First-principles data

triclinic Au4YP2F (P1) by r2SCAN+rVV10 -> density 10.96 g/cm³, energy above competing phases 120 meV/atom, cohesive energy 4.44 eV/atom, states at Fermi level 0.19 per eV per atom
orthorhombic Fe4YSi2 (Pnnm) by DFT (r2SCAN) -> density 6.14 g/cm³, energy above competing phases 31 meV/atom, cohesive energy 4.98 eV/atom, states at Fermi level 0.42 per eV per atom
orthorhombic Sn2MgCa3 (Pmn2_1), spin polarization neglected by DFT (r2SCAN) -> density 3.57 g/cm³, cohesive energy 3.10 eV/atom
hexagonal Zr2Te5 (P6_3/mmc) by r2SCAN+rVV10 -> density 5.94 g/cm³, energy above competing phases 203 meV/atom, cohesive energy 4.22 eV/atom, states at Fermi level 0.69 per eV per atom
tetragonal Co2LaAs2 (I4/mmm) by DFT (r2SCAN) -> density 7.82 g/cm³, energy above competing phases 59 meV/atom, cohesive energy 4.58 eV/atom, states at Fermi level 0.52 per eV per atom
orthorhombic Na4OCNI3 (Pnma) by DFT (r2SCAN) -> density 3.28 g/cm³, cohesive energy 3.61 eV/atom
rhombohedral AuPtO4 (R-3m) by DFT (r2SCAN) -> density 9.80 g/cm³, cohesive energy 3.67 eV/atom, states at Fermi level 0.111 per eV per atom
orthorhombic GaZnYO4 (Pnma) by DFT (r2SCAN) -> density 5.40 g/cm³, energy above competing phases 59 meV/atom, cohesive energy 5.40 eV/atom
orthorhombic PdScB (Cmcm) by DFT (r2SCAN) -> density 6.71 g/cm³, cohesive energy 5.60 eV/atom, states at Fermi level 0.442 per eV per atom
orthorhombic RuIn2O6 (Pbcn) by DFT (r2SCAN) -> density 6.56 g/cm³, energy above competing phases 70 meV/atom, cohesive energy 4.49 eV/atom, states at Fermi level 0.10 per eV per atom
Mg2Si2Te5S (P2) by r2SCAN+rVV10 -> density 3.97 g/cm³, energy above competing phases 170 meV/atom, cohesive energy 3.30 eV/atom
monoclinic Sc4B3Bi (Cm) by DFT (r2SCAN) -> density 5.21 g/cm³, energy above competing phases 55 meV/atom, cohesive energy 5.32 eV/atom, states at Fermi level 0.43 per eV per atom
VMn (Pm-3m) by DFT (r2SCAN) -> density 6.68 g/cm³, energy above competing phases -57 meV/atom, cohesive energy 4.17 eV/atom, states at Fermi level 0.62 per eV per atom
orthorhombic In2Se3 (Imm2), spin polarization neglected by r2SCAN+rVV10 -> density 5.33 g/cm³, cohesive energy 3.34 eV/atom [lab value: In2Se3 (hexagonal): density = 5.8 g/cm³ (298 K); In2Se3 (phase not stated): cohesive energy = 3.05 eV per atom (heats of formation)]
orthorhombic Th3ScP2O3N (Imm2) by DFT (r2SCAN) -> density 7.63 g/cm³, energy above competing phases 142 meV/atom, cohesive energy 6.95 eV/atom
trigonal InZn3Cu3 (P3m1) by DFT (r2SCAN) -> density 8.47 g/cm³, energy above competing phases 69 meV/atom, cohesive energy 2.68 eV/atom, states at Fermi level 0.15 per eV per atom
monoclinic InSbSiSe5 (P2_1/c) by r2SCAN+rVV10 -> density 4.70 g/cm³, energy above competing phases 54 meV/atom, cohesive energy 3.41 eV/atom
tetragonal Ta4O5 (P4_2/nmc) by DFT (r2SCAN) -> density 12.59 g/cm³, energy above competing phases -22 meV/atom, cohesive energy 7.54 eV/atom, states at Fermi level 0.15 per eV per atom
LiMnBi (P4/nmm) by DFT (r2SCAN) -> density 6.70 g/cm³, energy above competing phases -49 meV/atom, cohesive energy 2.71 eV/atom
tetragonal Fe5MnGe2 (I4/mmm) by DFT (r2SCAN) -> density 8.14 g/cm³, cohesive energy 4.37 eV/atom, states at Fermi level 0.517 per eV per atom
trigonal W15Sb14 (P-3m1), spin polarization neglected by r2SCAN+rVV10 -> density 11.33 g/cm³, cohesive energy 5.59 eV/atom, states at Fermi level 0.341 per eV per atom
triclinic Al8Fe4La (P1) by DFT (r2SCAN) -> density 4.81 g/cm³, energy above competing phases 25 meV/atom, states at Fermi level 0.43 per eV per atom
monoclinic VBi2O4 (C2/c) by r2SCAN+U+rVV10 -> density 7.48 g/cm³, energy above competing phases 82 meV/atom, states at Fermi level 0.04 per eV per atom
monoclinic In2CuGeO6 (P2_1/m) by DFT (r2SCAN) -> density 6.66 g/cm³, energy above competing phases 24 meV/atom, cohesive energy 4.57 eV/atom